Simulation summary

β-Si3N4(0001) with 6.0 Cl and 6.0 NH per nm², reaction Cl* + aniline → NHPh* + HCl, 1.50 nm² cell, gas at 10 Pa by transition-state theory on optB88-vdW//r2SCAN+rVV10 (remark: r2SCAN+rVV10 missed its lab check on sticking probabilities) -> Arrhenius activation energy of the reaction from the adsorbed state at 250 °C 1.70 eV, base-10 logarithm of the unimolecular rate constant from the adsorbed state in s⁻¹ at 250 °C -5.8, log10 of the reverse rate constant in s⁻¹ at 250 °C -2.1, log10 of the fraction of impinging molecules that react at 250 °C -18.4
bare Mo(110) surface, reaction SiH3(NiPr2) → SiH2(NiPr2)* + H* (SiH3(NiPr2) = (diisopropylamino)silane) at a full inhibitor layer of aniline (bound by aniline → C6H6N* + ½ H2; 2.6 per nm²), less one molecule per cell,, 10 Pa gas pressure, 1.54 nm² cell by transition-state theory on r2SCAN+rVV10 (remark: not checked against measurements; from a constrained structure, not a true saddle; the true top may be higher; with estimated vibrations) -> Arrhenius activation energy of the reaction from the adsorbed state at 250 °C 0.26 eV, log10 of the forward prefactor in s⁻¹ at 250 °C, with the adsorbed state as the initial state 13.1, base-10 logarithm of the unimolecular rate constant from the adsorbed state in s⁻¹ at 250 °C 10.5, log10 of the fraction of impinging molecules that react at 250 °C 0.0
bare TiSi2(001) in the C54 phase, reaction RuCp2 → C10H9Ru* + H* (by C-H scission, with further changes of bonds; RuCp2 = bis(cyclopentadienyl)ruthenium), 10 Pa gas pressure, 1.57 nm² cell by transition-state theory on rev-vdW-DF2//r2SCAN+rVV10 (remark: this method missed its lab check on sticking probabilities; a higher saddle may lie on the way; includes a rearrangement of the surface; other bonds change too; the adsorbed molecule has a nearly broken bond; the slab has a lower form) -> Arrhenius activation energy of the reaction from the adsorbed state at 250 °C 0.19 eV, base-10 logarithm of the unimolecular rate constant from the adsorbed state in s⁻¹ at 250 °C 11.3
methylated amorphous SiO2 (a model of SiOCH), with 2.8 Si-CH3 and 1.4 OH per nm², reaction Ru(chd)(CO)3 → Ru(chd)(CO)2* + CO (Ru(chd)(CO)3 = tricarbonyl(1,3-cyclohexadiene)ruthenium) at a full inhibitor layer of (dimethylamino)trimethylsilane (bound by SiMe3(NMe2) + H* → SiC3H9* + C2H7N; 0.7 per nm²), 1.45 nm² cell, gas at 10 Pa by transition-state theory on rev-vdW-DF2//r2SCAN+rVV10 (remark: not checked against measurements; one patch of a glass that a learned potential made; the slab may have a lower form; with estimated vibrations) -> Arrhenius activation energy of the reaction from the adsorbed state at 250 °C 1.72 eV, base-10 logarithm of the unimolecular rate constant from the adsorbed state in s⁻¹ at 250 °C -3.9, log10 of the fraction of impinging molecules that react at 250 °C -17.5
amorphous Si2N2O (1.7 NH2/nm², 3.4 OH/nm², 3.4 NH/nm²), reaction Mo(CO)6 → Mo(CO)5* + CO, 10 Pa gas pressure, 1.18 nm² cell by transition-state theory on rev-vdW-DF2//r2SCAN+rVV10 (remark: this method missed its lab check on sticking probabilities; its edge-sharing tetrahedra may be unusually reactive; one patch of a glass that a learned potential made; the slab has a lower form) -> Arrhenius activation energy of the reaction from the adsorbed state at 250 °C 1.18 eV, base-10 logarithm of the unimolecular rate constant from the adsorbed state in s⁻¹ at 250 °C 1.8, log10 of the reverse rate constant in s⁻¹ at 250 °C 9.1, log10 of the fraction of impinging molecules that react at 250 °C -11.5
bare Ru(0001) surface, reaction Ru(EtCp)(dmpd) → C14H19Ru* + H* (by C-H scission; Ru(EtCp)(dmpd) = (2,4-dimethylpentadienyl)(ethylcyclopentadienyl)ruthenium) at a full inhibitor layer of acetylacetone (enol) (bound by Hacac → C5H7O2* + ½ H2; 2.5 per nm²), 10 Pa gas pressure, 1.57 nm² cell by transition-state theory on r2SCAN+rVV10 (remark: not checked against measurements; the inhibitors move aside, over an unknown barrier; with estimated vibrations) -> Arrhenius activation energy of the reaction from the adsorbed state at 250 °C 1.48 eV, log10 of the forward prefactor in s⁻¹ at 250 °C, with the adsorbed state as the initial state 14.0, base-10 logarithm of the unimolecular rate constant from the adsorbed state in s⁻¹ at 250 °C -0.3, log10 of the reverse rate constant in s⁻¹ at 250 °C 9.4, log10 of the fraction of impinging molecules that react at 250 °C -10.8
non-crystalline TiO2 with 4.1 surface OH groups per square nanometer, reaction O-H* + Ru(tmm)(CO)3 → O-Ru(CO)3(tmm·H)* (Ru(tmm)(CO)3 = tricarbonyl(trimethylenemethane)ruthenium) at a full inhibitor layer of pyridine (bound by pyridine + H* → C5H6N*; 1.4 per nm²), less one molecule per cell,, 10 Pa gas pressure, 1.46 nm² cell by transition-state theory on optB88-vdW//r2SCAN+rVV10 (remark: not checked against measurements; one patch of a glass that a learned potential made; with estimated vibrations) -> Arrhenius activation energy of the reaction from the adsorbed state at 250 °C 0.80 eV, base-10 logarithm of the unimolecular rate constant from the adsorbed state in s⁻¹ at 250 °C 5.0, log10 of the reverse rate constant in s⁻¹ at 250 °C 2.5, log10 of the forward rate per site in s⁻¹ at 250 °C, ignoring the reverse reaction -1.6
bare W(110) surface, reaction Ru(EtCp)(dmpd) → Ru(dmpd)* + EtCp* (Ru(EtCp)(dmpd) = (2,4-dimethylpentadienyl)(ethylcyclopentadienyl)ruthenium), 10 Pa gas pressure, 1.13 nm² cell by transition-state theory on rev-vdW-DF2//r2SCAN+rVV10 (remark: this method missed its lab check on sticking probabilities; a higher saddle may lie on the way; crowded by its periodic images; the adsorbed molecule has a nearly broken bond; the saddle may be that of another motion) -> Arrhenius activation energy of the reaction from the adsorbed state at 250 °C 1.07 eV, base-10 logarithm of the unimolecular rate constant from the adsorbed state in s⁻¹ at 250 °C 4.2
non-crystalline Al2O3 with 7.2 surface OH groups per square nanometer, reaction O-H* + MoO2Cl2 → O-MoO2Cl* + HCl at a full inhibitor layer of pivalic acid (bound by tBuCOOH + OH* → C5H9O2* + H2O; 3.6 per nm²), 10 Pa gas pressure, 1.11 nm² cell by transition-state theory on HSE06-D3(BJ)//r2SCAN+rVV10 (remark: not checked against measurements; a higher saddle may lie on the way; from a constrained structure, not a true saddle; one patch of a glass that a learned potential made; the slab has a lower form; the true top may be higher; with estimated vibrations) -> Arrhenius activation energy of the reaction from the adsorbed state at 400 °C 2.79 eV, base-10 logarithm of the unimolecular rate constant from the adsorbed state in s⁻¹ at 400 °C -8.6, log10 of the fraction of impinging molecules that react at 400 °C -23.2
hydroxylated m-ZrO2(-111) slab carrying 4.5 bridging OH per nm², reaction O-H* + Hf(NMe2)4 → O-Hf(NMe2)3* + HNMe2 (Hf(NMe2)4 = tetrakis(dimethylamido)hafnium) at a full inhibitor layer of trimethoxy(propyl)silane (bound by Si(nPr)(OMe)3 + H* → SiC5H13O2* + CH4O; 2.3 per nm²), less one molecule per cell,, 10 Pa gas pressure, 1.33 nm² cell by transition-state theory on r2SCAN+rVV10 (remark: not checked against measurements; with estimated vibrations) -> Arrhenius activation energy of the reaction from the adsorbed state at 250 °C 0.25 eV, log10 of the forward prefactor in s⁻¹ at 250 °C, with the adsorbed state as the initial state 13.1, base-10 logarithm of the unimolecular rate constant from the adsorbed state in s⁻¹ at 250 °C 10.7, log10 of the reverse rate constant in s⁻¹ at 250 °C 6.3, log10 of the fraction of impinging molecules that react at 250 °C 0.0
clean (100) surface of TiN, reaction Mo(PhEt)2 → C16H19Mo* + H* (by C-H scission, on the surface's metal atoms; Mo(PhEt)2 = bis(ethylbenzene)molybdenum) at a full inhibitor layer of butylphosphonic acid (bound by BuPO3H2 → PC4H10O3* + ½ H2; 5.6 per nm²), less one molecule per cell,, 10 Pa gas pressure, 1.78 nm² cell by transition-state theory on optB88-vdW//r2SCAN+rVV10 (remark: not checked against measurements; from a constrained structure, not a true saddle; its electronic state is in doubt; with estimated vibrations) -> Arrhenius activation energy of the reaction from the adsorbed state at 250 °C 3.17 eV, base-10 logarithm of the unimolecular rate constant from the adsorbed state in s⁻¹ at 250 °C -17.7
Si(110):H with one Si–H bond per top-layer atom, reaction Si-H* + SiH4 → Si-SiH3* + H2, 10 Pa gas pressure, 1.25 nm² cell by transition-state theory on rev-vdW-DF2//r2SCAN+rVV10 (remark: this method missed its lab check on sticking probabilities; a lower path may exist) -> Arrhenius activation energy of the reaction from the adsorbed state at 250 °C 2.45 eV, base-10 logarithm of the unimolecular rate constant from the adsorbed state in s⁻¹ at 250 °C -11.8, log10 of the reverse rate constant in s⁻¹ at 250 °C -14.3, log10 of the fraction of impinging molecules that react at 250 °C -24.8
OH-covered wurtzite CoO(0001) (5.7 bridging OH/nm²) as a model for the native oxide on Co, reaction MoCl5 → MoCl4* + Cl* at a full inhibitor layer of acetylacetone (enol) (bound by Hacac + OH* → C5H7O2* + H2O; 2.8 per nm²), 10 Pa gas pressure, 1.40 nm² cell by transition-state theory on r2SCAN+rVV10 (remark: not checked against measurements; a higher saddle may lie on the way; from a constrained structure, not a true saddle; its electronic state is in doubt; with estimated vibrations) -> Arrhenius activation energy of the reaction from the adsorbed state at 400 °C 0.66 eV, log10 of the forward prefactor in s⁻¹ at 400 °C, with the adsorbed state as the initial state 13.2, base-10 logarithm of the unimolecular rate constant from the adsorbed state in s⁻¹ at 400 °C 8.3, log10 of the forward rate per site in s⁻¹ at 400 °C, ignoring the reverse reaction 4.1
non-crystalline Ta2O5 with 4.7 surface OH groups per square nanometer, reaction [C4H9O3P]H* + MoCl5 → [C4H9O3P]MoCl4* + HCl at a full inhibitor layer of butylphosphonic acid (bound by BuPO3H2 + OH* → PC4H10O3* + H2O; 4.7 per nm²), 10 Pa gas pressure, 1.27 nm² cell by transition-state theory on optB88-vdW//r2SCAN+rVV10 (remark: not checked against measurements; an unconfirmed saddle; one patch of a glass that a learned potential made; the slab has a lower form; with estimated vibrations) -> Arrhenius activation energy of the reaction from the adsorbed state at 400 °C 2.36 eV, base-10 logarithm of the unimolecular rate constant from the adsorbed state in s⁻¹ at 400 °C -4.8, log10 of the fraction of impinging molecules that react at 400 °C -16.4
bare WC(0001), ending in W, reaction aniline → NHPh* + H* (by N-H scission), 0.88 nm² cell, gas at 10 Pa by transition-state theory on r2SCAN+rVV10 (remark: this method missed its lab check on sticking probabilities) -> Arrhenius activation energy of the reaction from the adsorbed state at 250 °C 0.80 eV, log10 of the forward prefactor in s⁻¹ at 250 °C, with the adsorbed state as the initial state 13.4, base-10 logarithm of the unimolecular rate constant from the adsorbed state in s⁻¹ at 250 °C 5.7, log10 of the reverse rate constant in s⁻¹ at 250 °C 3.4, log10 of the fraction of impinging molecules that react at 250 °C 0.0
bare Cu(111) surface, reaction thiophene → C4H4S* (with its ring open), 10 Pa gas pressure, 0.88 nm² cell by transition-state theory on r2SCAN+rVV10 (remark: this method missed its lab check on sticking probabilities) -> Arrhenius activation energy of the reaction from the adsorbed state at 250 °C 0.51 eV, log10 of the forward prefactor in s⁻¹ at 250 °C, with the adsorbed state as the initial state 11.6, base-10 logarithm of the unimolecular rate constant from the adsorbed state in s⁻¹ at 250 °C 6.7, log10 of the reverse rate constant in s⁻¹ at 250 °C 7.0, log10 of the forward rate per site in s⁻¹ at 250 °C, ignoring the reverse reaction 2.4